D019 Co3W in P6_3/mmc, No. 194 (+1.2% equibiaxial strain in (0001)) was studied in DFT-r2SCAN, where its density of states within about 0.2 eV of the Fermi level equals 0.597 states/eV per atom, its spin polarisation near the Fermi level equals 21.22 % and its largest spin moment on one atom equals 0.737 μB. Within DFT-r2SCAN, tetragonal Zr4NO in I4_1md, No. 109 is found to have a density of states within about 0.4 eV of the Fermi level of 0.450 states/eV per atom. Pb5CdSn2Te8 in Cm was studied in PET-OMat-S (machine-learned potential), where its lowest optical phonon at the zone centre (negative if imaginary) equals 10.83 cm⁻¹. rhombohedral MgSn2Pb2Se5 in R3m, No. 160 was studied in r2SCAN-L (remark: doubtful: it includes the strain energy of another functional's geometry), where its energy of formation equals -0.67 eV/atom. Ag6Co in R-3 was studied in MACE-MPA-0 (machine-learned potential), where its volume equals 17.1 Å³/atom. rhombohedral FeTlCl6 in R-3, No. 148 was studied in PBEsol+SOC, where its largest spin moment on one atom equals 3.761 μB and its largest orbital moment on one atom, in size equals 0.036 μB. Within MS2, trigonal AlGa2As2P in P3m1, No. 156 (remark: doubtful: it includes the strain energy of another functional's geometry) is found to have an energy of formation of -0.44 eV/atom. hexagonal AgLiC2 in P-6m2, No. 187 was studied in MN15-L, where its mean electron mass equals 0.35 m_e. Within PET-OMat-S (machine-learned potential), AgAl4 in R-3m (-1.2% uniaxial strain along [1-100]) is found to have an energy relative to the unstrained cell of 0.505 meV/atom and a uniaxial stress, positive in tension of -0.797 GPa. Ir6GaAl5 in Cmmm was studied in AM05, where its calculated band gap equals 0.00 eV. Within PBEsol+DMFT, monoclinic Al2PtNiCo3Ti3 in Cm, No. 8 is found to have a largest lasting moment of a d shell in the paramagnet of 0.585 μB, a largest instantaneous moment of a d shell of 1.602 μB and a mass enhancement of the quasiparticles of 1.621. Within HSEsol, trigonal Ni3Co4Ag in P3m1, No. 156 (-0.75% equibiaxial strain in (0001)) (remark: doubtful: the run may have ended in a false, metastable or unconverged electronic or spin state) is found to have a density of states within about 0.2 eV of the Fermi level of 0.260 states/eV per atom, a spin polarisation near the Fermi level of -20.04 % and a largest spin moment on one atom of 2.146 μB. tetragonal HgLiFrS2 in I-4m2, No. 119 was studied in HSE06+BSE, where its median energy of the optical transitions equals 5.695 eV. Within DFT-PBEsol, orthorhombic GaInTe2 in I222, No. 23 (under an applied pressure of 1 GPa) is found to have a volume of 27.5 Å³/atom. tetragonal Ta7Ti in P4/mmm, No. 123 was studied in DFT-PBEsol, where its volume equals 17.5 Å³/atom. VTi2Si3C6 in P3m1 was studied in OFR2, where its reflectance at 589 nm equals 40.20 %, its refractive index at 589 nm equals 4.144, its extinction coefficient at 589 nm equals 1.122, its refractive index at 193 nm equals 1.972 and its extinction coefficient at 193 nm equals 1.712.